DFT results

the gas-phase reaction between HfF₄ and SiHCl yielding the insertion product Hf(SiHClF)F₃ was studied in ωB97X-D3(BJ) (remark: an atom bridges the metal and another atom in the product), where its distance in the product between the formerly bonded Hf and F atoms equals 3.78 Å, its Mayer bond index for the cleaved Hf-F bond in the product equals 0.00, its distance between the newly bonded Hf and Si atoms in the product equals 2.68 Å, its Mayer bond order of the new Hf-Si bond in the product equals 0.79, its distance between the newly bonded Si and F atoms in the product equals 1.60 Å and its Mayer bond order of the new Si-F bond in the product equals 1.12.